DFT results

Within r2SCAN with hybrid band edges, barium titanate/4H-SiC (remark: a learned potential made the glass; this method failed a lab check: barrier for electrons) is found to have an electron barrier of 0.395 eV.

niobium-tin/cadmium selenide (0001) was studied in r2SCAN with HSE06 band edges (remark: this method failed its lab check), where its electron barrier equals -0.35 eV and its hole barrier equals 1.77 eV.

Within r2SCAN+rVV10 with HSE06 band edges, a tetragonal FeNi(001) contact on tetragonal copper cadmium germanium selenide (001) (remark: this method failed a lab check: a barrier's change between two metals on one substrate) is found to have an electron barrier of 0.35 eV and a hole barrier of 0.47 eV.

Within r2SCAN+rVV10 with HSE06 band edges, an orthorhombic Cu$_2$SnTe$_3$(010) contact on tetragonal InGaSb$_2$(112) [zincblende (110)] (remark: this method failed a lab check: a barrier's change between two metals on one substrate) is found to have an electron barrier of 0.33 eV and a hole barrier of -0.22 eV.

a tetragonal Cr$_5$B$_3$(101) contact on monoclinic hafnium triselenide (001) was studied in r2SCAN+rVV10 with HSE06 band edges (remark: this method failed a lab check: a barrier's change between two metals on one substrate), where its electron barrier equals -0.08 eV and its hole barrier equals 0.91 eV.

Within r2SCAN with HSE06 band edges, lanthanum monoselenide/6H-SiC(0001) (remark: this method failed its lab check) is found to have an electron barrier of 1.64 eV and a hole barrier of 1.27 eV.

Within r2SCAN with HSE06 band edges, tantalum monoboride/4H-SiC(0001) (remark: this method failed its lab check) is found to have an electron barrier of 1.40 eV and a hole barrier of 1.74 eV.

Within r2SCAN+rVV10 with HSE06 band edges, P63/mmc Mg(0001) on P6322 SrTa4O11(10-12) (remark: this method failed a lab check: a barrier's change between two metals on one substrate) is found to have an electron barrier of 0.35 eV and a hole barrier of 4.56 eV.

α-FeSi$_2$/Ga$_2$AsP(110) was studied in r2SCAN with HSE06 band edges (remark: this method failed a lab check: a barrier's change between two contacts on one III–V crystal; this method failed a lab check: a barrier's change between two nitrides or other such compounds on Si or Ge), where its electron barrier equals 0.99 eV and its hole barrier equals 0.82 eV.

a nickel(100) contact to ML germanium monosulfide was studied in r2SCAN+rVV10 with HSE06 band edges (remark: the sheet didn't stay whole; this method failed a lab check: a barrier's change between two contacts, against spectra), where its electron barrier equals 1.219 eV and its hole barrier equals 1.18 eV.

Within r2SCAN+rVV10 with HSE06 band edges, In(101) on NaCl(110) (rock salt structure) is found to have an electron barrier of 2.43 eV.

Hf$_x$Sn$_{1-x}$O$_2$ (x = 0.7)/silicon was studied in r2SCAN with hybrid band edges (remark: a learned potential made the glass; this method failed its lab check), where its electron barrier equals 1.058 eV and its hole barrier equals 2.794 eV.

a hexagonal Nb$_3$S$_4$(10$\bar{1}$0) contact on trigonal hafnium disulfide (0001) was studied in r2SCAN+rVV10 with HSE06 band edges (remark: this method failed a lab check: a barrier's change between two metals on one substrate), where its electron barrier equals 0.25 eV and its hole barrier equals 1.60 eV.

Within r2SCAN+rVV10 with HSE06 band edges, a C40 niobium digermanide (0001) contact on P-AuBr(001) (remark: this method failed a lab check: a barrier's change between two metals on one substrate) is found to have an electron barrier of 1.61 eV and a hole barrier of 0.89 eV.

rhenium trioxide/gallium nitride (000$\bar{1}$) was studied in r2SCAN with HSE06 band edges (remark: this method failed its lab check), where its electron barrier equals 2.90 eV and its hole barrier equals 0.25 eV.

platinum ditelluride/6H-SiC(0001) was studied in r2SCAN with HSE06 band edges (remark: this method failed its lab check), where its electron barrier equals 0.51 eV and its hole barrier equals 2.40 eV.

Within r2SCAN with hybrid band edges, amorphous Hf0.8Mg0.2O1.8 on monolayer MoS2 (remark: a learned potential made the glass; this method failed its lab check) is found to have an electron barrier of 2.757 eV and a hole barrier of 1.343 eV.

MoNi$_3$/O-terminated diamond(111) was studied in r2SCAN with HSE06 band edges (remark: this method failed its lab check), where its electron barrier equals 3.52 eV and its hole barrier equals 1.77 eV.

a titanium nitride (100) contact to ML molybdenum diselenide was studied in r2SCAN+rVV10 with HSE06 band edges (remark: this method failed a lab check: a barrier's change between two contacts, against spectra), where its electron barrier equals 0.214 eV and its hole barrier equals 1.591 eV.

pentaniobium trisilicide/silicon(111), with B segregated at the interface was studied in r2SCAN with HSE06 band edges (remark: this method failed its lab check), where its electron barrier equals 0.32 eV and its hole barrier equals 0.80 eV.

a tetragonal ditantalum boride (001) contact on tetragonal lanthanum oxyfluoride (001) was studied in r2SCAN+rVV10 with HSE06 band edges (remark: this method failed a lab check: a barrier's change between two metals on one substrate), where its electron barrier equals 2.86 eV and its hole barrier equals 3.54 eV.

Within r2SCAN with hybrid band edges, Y$_{0.9}$Al$_{0.1}$O$_{1.5}$/InGaAs$_2$ (remark: a learned potential made the glass; this method failed its lab check) is found to have an electron barrier of 2.742 eV and a hole barrier of 2.581 eV.

Within r2SCAN+rVV10 with HSE06 band edges, a rhombohedral Ti$_5$Al$_2$C$_3$(0001) contact on zinc-blende aluminum antimonide (110) (remark: this method failed a lab check: a barrier's change between two metals on one substrate) is found to have an electron barrier of 0.82 eV and a hole barrier of 0.74 eV.

P4/mbm Nb3Si2(111) on Pnma CuSbS2(100) was studied in r2SCAN+rVV10 with HSE06 band edges (remark: this method failed a lab check: a barrier's change between two metals on one substrate), where its electron barrier equals 1.02 eV and its hole barrier equals 0.62 eV.

molybdenum/aluminum arsenide (001) was studied in r2SCAN with HSE06 band edges (remark: this method failed a lab check: a barrier's change between two contacts on one III–V crystal; this method failed a lab check: a barrier's change between two nitrides or other such compounds on Si or Ge), where its electron barrier equals 0.84 eV and its hole barrier equals 1.16 eV.

trivanadium silicide/InAlAs$_2$(110) was studied in r2SCAN with HSE06 band edges (remark: this method failed a lab check: a barrier's change between two contacts on one III–V crystal; this method failed a lab check: a barrier's change between two nitrides or other such compounds on Si or Ge), where its electron barrier equals 0.49 eV and its hole barrier equals 0.87 eV.

Within r2SCAN with HSE06 band edges, AuGa on GaN(000-1) (remark: this method failed its lab check) is found to have an electron barrier of 1.19 eV and a hole barrier of 1.97 eV.

interfacial C occupying the As site at the Ag(110)/GaAs(110) contact (2.2 x 10^14 cm^-2) was studied in r²SCAN (remark: a lone dopant may differ; an idealized interface; this method failed its lab check on Si and Ge), where its electron barrier equals 0.77 eV and its hole barrier equals 0.19 eV.

Ni(111) on In2O3(11−20) (corundum structure) was studied in r2SCAN+rVV10 with HSE06 band edges, where its electron barrier equals -0.27 eV.

Within r2SCAN with hybrid band edges, Hf$_x$Si$_{1-x}$O$_2$ (x = 0.9)/ML tungsten diselenide (remark: a learned potential made the glass; this method failed its lab check) is found to have an electron barrier of 1.733 eV and a hole barrier of 2.984 eV.

Within r2SCAN+rVV10 with HSE06 band edges, a tetragonal zirconium silicon sulfide (001) contact on rhombohedral SrCeN$_2$(10$\bar{1}$4) (remark: this method failed a lab check: a barrier's change between two metals on one substrate) is found to have an electron barrier of 1.54 eV and a hole barrier of 0.43 eV.

a fcc aluminum(110) contact on orthorhombic Ca$_3$AsN(100) was studied in r2SCAN+rVV10 with HSE06 band edges (remark: this method failed a lab check: a barrier's change between two metals on one substrate), where its electron barrier equals 0.66 eV and its hole barrier equals 0.97 eV.